an O vacancy with added Cl near the interface of amorphous HfO2 on amorphous In2O3 (2.4 Å into the amorphous In2O3 from interface 1) was studied in HISS (remark: one site in one model; a metastable level in HSE06; the glass itself may hold the carrier; includes a wider rearrangement of the stack; the same calculation in HSE06 missed its lab check), where its (+3/+2) charge transition level above the a-In₂O₃ VBM equals 2.02 eV.